Calculated properties

Crystal & System & Theory & Remark & Preferred charge state with EF at the top of the valence band of monoclinic HfO₂ [e] & Stable charge with the Fermi level at the CBM of monoclinic HfO₂ [e] \\
\hline
O vacancy near the interface of monoclinic HfO₂(001) on amorphous SiO₂ & at a depth of 2.0 Å in amorphous SiO₂ from interface 1, 2-fold coordinated by Si & TASK & one site in one model; shallow levels aren't counted; a nearby site is lower; a lower state of another sort isn't counted & 2 & 0.00 \\